When a B atom (bonded to 4 H and B) of intact adsorbed B2H6 on Ru(0001) slab with an ordered (2×2) overlayer of O adatoms in threefold hcp positions (¼ monolayer) (adsorption density 0.99 nm⁻²) is calculated with RPBE ΔSCF on r²SCAN+rVV10 geometries (remark: its lab check passed, but had no case like this; at best metastable, as a reacted form is lower), the binding energy Eb of the boron 1s level with respect to the Fermi energy after calibration to one experimental line is 189.52 eV.